PET-OMat-S (machine-learned potential) predicts that LuOs2Al2B (space group #123) has a cell volume per atom of 15.9 A^3/atom. rVV10 gives VSnS3Te (space group #156) (remark: doubtful: it relaxed to a cell whose proportions differ from the given one's by over 8%) a cell volume per atom of 23.1 A^3/atom. DFT (r2SCAN) gives LaMnSbO6 (space group #149) (-3% biaxial strain in the (10-10) plane) a cell volume per atom of 12.8 A^3/atom. SCAN predicts that Sr2AuCuAs2 (space group #187) has a cell volume per atom of 23.5 A^3/atom. DFT (r2SCAN) predicts that TaNbRu4Cu2 (space group #139) has a cell volume per atom of 14.0 A^3/atom. DFT (PBEsol) gives Nb4Ni (space group #69) (at 12 GPa) a cell volume per atom of 15.2 A^3/atom. hybrid DFT (HSE06) predicts that Ti3C2Ta (space group #194) has a cell volume per atom of 12.9 A^3/atom. DFT-LDA gives P2Se (space group P21/m) (+0.75% biaxial strain in the (001) plane) a cell volume per atom of 19.9 A^3/atom.